CuSr on amorphous SiO2 by r2SCAN (remark: a learned potential made the glass) => Φm,eff 2.807 eV, vacuum work function of the separated metal slab 2.531 eV
Mn/a-SiO2 stack by r2SCAN (remark: a learned potential made the glass) => Φm,eff 4.237 eV, vacuum work function of the separated metal slab 4.372 eV, work of separation with slabs frozen at the interface geometry 1.299 J/m²